Simulation summary

Q: What does ωB97X-D3(BJ) give for the transition state of the gas-phase ligand exchange Pt(acac)2 + SiH(CH3)3 → PtH(acac) + Si(CH3)3(OC(CH3)(CHC(CH3)(O))) (singlet path, step 1 of 2; acac: acetylacetonate)?
A: The Si–O distance (bond formed in the reaction) is 3.13 Å and the Si-O Mayer bond order (bond formed by the reaction) is 0.02.

Task: estimate the LAK on r²SCAN geometries result for an O atom (bonded to 2 In and 1 Ga at 1.79 to 2.14 Å) in a-In–Ga–Zn–O with cation ratio In:Ga:Zn = 4:1:1 (defect-free, quenched sample 7) (remark: such values missed their lab check; a learned potential made the glass).
Answer: ¹⁷O QCC (C_Q) 4.93 MHz

Q: What does B3LYP-D4/C-PCM give for the first transition state in the aqueous cleavage of the Ge-O bond of Ge(OH)3-OH by OH⁻ (3 further explicit waters, etchant at 1 mol/L, associative path; at this point: Ge-O forms and H transfer)?
A: The Ge–O_LG distance (LG: leaving group) is 1.801 Å, the modulus of the imaginary frequency ω<sub>i</sub> is 84 cm^-1, the Ge-O distance (forming bond) is 2.229 Å and the angle between the forming bond and the leaving-group bond is 82 °.

Task: estimate the transition-state theory on rev-vdW-DF2//r²SCAN+rVV10 result for the reaction O-Y(MeCp)2* + O3 → O-Y(MeCp)(MeCpO3)* (oxidant's insertion; following O-H* + Y(MeCp)3 → O-Y(MeCp)2* + MeCpH; the grafted Y is bonded to one O and one OH of the surface) on alpha-cristobalite SiO<sub>2</sub> (101) surface, single silanol coverage 4.9 /nm² (1.63 nm² cell) (remark: not checked against measurements; an electron probably moves on adsorption; its electronic state is in doubt; one determinant describes ozone poorly; the surface has already gained unpaired spins).
Answer: log10 of the rate constant in s⁻¹ from the adsorbed state at 100 °C 8.4, log10 of the rate constant in s⁻¹ from the adsorbed state at 200 °C 9.0, log10 of the rate constant in s⁻¹ from the adsorbed state at 300 °C 9.4 and log10 of the rate constant in s⁻¹ from the adsorbed state at 400 °C 9.7